Calculated properties

r2SCAN+rVV10 run on α-cristobalite SiO2(101) surface with 4.9 single silanol groups per nm², band of the symmetric C-H stretch of CH3 bonded to O (3 modes per cell) at the reacting site before the step O-Hf(OMe)3* → O-HfH(OMe)2* + H2C=O (earlier: Hf(OMe)4 monomer binds at O-H and loses OMe as MeOH), 1.6 nm² cell (remark: not checked against measurements) finished: infrared intensity (per cell, field normal to the surface) = 88 km/mol
PBEsol ΔSCF on r2SCAN+rVV10 geometries run on hydroxylated α-Al2O3(0001), with 15.3 bridging OH per nm², C atom (in a molecule with no bond to the surface; bonded to H and 2 C; one of 3 alike) of intact adsorbed Ir(acac)3, coverage 0.73 per nm² (remark: not checked against measurements) finished: core-level C 1s binding-energy shift (relative to C bonded to H and 2 C in gaseous Ir(acac)3) = -0.53 eV